DFT results

According to Stillinger-Weber (force field), Hg3ZnSeSTe2 (P3m1) (1 + 1 superlattice) has a Hill shear modulus of 18.15 GPa, a Young's modulus E in the Hill approximation of 48.75 GPa, an elastic stiffness coefficient c11 of 73.17 GPa, an elastic stiffness coefficient c12 of 39.78 GPa, an elastic stiffness coefficient c13 of 38.64 GPa and an elastic stiffness coefficient c33 of 87.14 GPa.